Computed values

Cs1 Te2 V1 in C2/c by r2SCAN (remark: the magnetic order is undecided) => magnetic moment per atom 0.50 μ_B/atom
Ca3 Co4 Ge1 O32 P8 Sr4 in P1 by r2SCAN+U => magnetic moment per atom 0.00 μ_B/atom
Mg1 Ni2 Pt9 in P4/mmm by r2SCAN => magnetic moment per atom 0.00 μ_B/atom
Cd1 Na1 O4 V1 in Cmcm by r2SCAN => magnetic moment per atom 0.00 μ_B/atom
Sn1 Te1 Y2 in I4₁/amd by r2SCAN+rVV10 => magnetic moment per atom 0.00 μ_B/atom
Ga4 La1 Y2 in Immm by r2SCAN => magnetic moment per atom 0.00 μ_B/atom
Se1 Sn1 Y2 in I4₁/amd by r2SCAN => magnetic moment per atom 0.00 μ_B/atom
TaSn2 in P6222 by r2SCAN => magnetic moment per atom 0.00 μ_B/atom
O56 Pt15 Ru1 Sc16 in R3̄m by r2SCAN (remark: the magnetic order is undecided) => magnetic moment per atom 0.02 μ_B/atom
Lu1 O3 Y1 in P6₃cm by r2SCAN => magnetic moment per atom 0.00 μ_B/atom
Br6 Cr1 Ti1 in P3̄1c by r2SCAN+U+rVV10 => magnetic moment per atom 0.00 μ_B/atom
chalcopyrite copper gallium diselenide in I4̄2d by r2SCAN => magnetic moment per atom 0.00 μ_B/atom